Calculated properties

Sc₄PSe₃ (I4/mmm) / r²SCAN / wavelength (dip in reflectance) 550 nm / reflectance (dip in reflectance) 12 %